{"compound": "rubidium hexafluorosilicate", "space_group": "No. 225", "system": "in the K₂SiF₆ lattice", "method": "DFT (PBEsol)", "average nearest-neighbor distance ⟨dNN⟩ [angstrom]": 1.965, "average Rb-site bond length (12 nearest neighbors) [angstrom]": 2.871}
{"compound": "SnSb₂Te₄", "space_group": "No. 119", "system": "in the GeSb₂Te₄ lattice", "method": "DFT (PBEsol)", "average nearest-neighbor distance ⟨dNN⟩ [angstrom]": 2.975, "average Sn-site bond length (6 nearest neighbors) [angstrom]": 2.994}
{"compound": "spinel CdIn2O4", "space_group": "Fd-3m", "system": "+1.5% biaxial strain in the (001) plane, other dimensions held", "method": "DFT (PBEsol)", "average nearest-neighbor distance ⟨dNN⟩ [angstrom]": 2.196, "shortest center-to-vertex distance in the Cd coordination polyhedron [angstrom]": 2.223, "maximum distance from Cd to its first-shell neighbors [angstrom]": 2.223}
{"compound": "manganese gallium nitride", "space_group": "No. 221", "system": "+1.8% shear deformation between [110] and [001]", "method": "DFT (PBE)", "average nearest-neighbor distance ⟨dNN⟩ [angstrom]": 2.039, "shortest center-to-vertex distance in the Mn coordination polyhedron [angstrom]": 1.886, "maximum distance from Mn to its first-shell neighbors [angstrom]": 1.886}
{"compound": "Ti3PtS8", "space_group": "R-3m", "system": "on the lattice of Sn3PtS8", "method": "DFT (PBE)", "average nearest-neighbor distance ⟨dNN⟩ [angstrom]": 2.471, "average Ti-site bond length (6 nearest neighbors) [angstrom]": 2.505}
{"compound": "CdInAlO₄", "space_group": "No. 160", "system": "+2.25% shear deformation between [112̄0] and [0001]", "method": "DFT (PBE)", "average nearest-neighbor distance ⟨dNN⟩ [angstrom]": 2.018, "shortest center-to-vertex distance in the Cd coordination polyhedron [angstrom]": 2.177, "maximum distance from Cd to its first-shell neighbors [angstrom]": 2.192}
{"compound": "ordered Cd₀.₇₅Mg₀.₂₅", "space_group": "No. 166", "method": "DFT (PBE)", "remark": "doubtful", "average nearest-neighbor distance ⟨dNN⟩ [angstrom]": 3.049, "cell length a [angstrom]": 3.272, "unit-cell edge length c [angstrom]": 28.91}
{"compound": "WTaS₄", "space_group": "No. 6", "system": "in the WReS₄ lattice", "method": "PBE+D3(BJ)", "average nearest-neighbor distance ⟨dNN⟩ [angstrom]": 2.430, "average Ta-site bond length (8 nearest neighbors) [angstrom]": 2.633}